Calculated properties

[r2SCAN+U+rVV10] Fe2PdI8 (C2/m, no. 12): V/N = 38.4 Å³ per atom
[DFT (r2SCAN)] CoNi6Cu2 (P-6m2): N_3d(E_F) of Co in states/(eV·Co atom) = 0.64, N_3d(E_F) of Ni in states/(eV·Ni atom) = 1.07, N_3d(E_F) of Cu in states/(eV·Cu atom) = 0.15
[DFT (r2SCAN)] Ca4Sn5Ge2 (P2/m, no. 10): volume-specific absorption cross-section σ_abs/V of a small sphere in H₂O (400–700 nm) = 15 μm²/μm³, volume-specific absorption cross-section σ_abs/V of a small sphere in H₂O (700–1350 nm) = 8.1 μm²/μm³
[r2SCAN+U] La15Ni8O32 (Cm, no. 8): per-atom electron population of the occupied O(2p) states = 4.9, DOS-weighted average of E − E_F over occupied O 2p states = -3.03 eV
[DFT (r2SCAN)] MoNi4Ru (Cmcm): N_4d(E_F) of Mo in states/(eV·Mo atom) = 0.59, N_3d(E_F) of Ni in states/(eV·Ni atom) = 0.61, N_4d(E_F) of Ru in states/(eV·Ru atom) = 0.95
[r2SCAN+rVV10 shifted to the HSE06 gap] AgPd3Cl8 (C2/m, no. 12): lowest photon energy with direct absorption coefficient α_dir ≥ 10 μm⁻¹ = 1.74 eV, ideal solar cell efficiency for a 0.5 μm thick absorber with direct absorption only = 26.0 %
[r2SCAN+U] Sr2Mn(BO3)2 (R-3m): hole eff. mass (ab plane) = 1.8 m₀, c-axis hole effective mass = 2.6 m₀
[DFT (r2SCAN)] Mg6Rh5Au (Cmmm, no. 65): free-carrier plasma energy without interband screening = 5.37 eV, minimum principal-axis bare plasma energy ħω_p,min = 4.97 eV, ħω of the lowest plasmon = 15.03 eV, quasi-static Q_LSPR (−ε_1/ε_2) at 633 nm = 0.58, solar absorptance α_s (opaque) = 34 %, fraction of daylight transmitted by a 10-nm-thick film = 31 %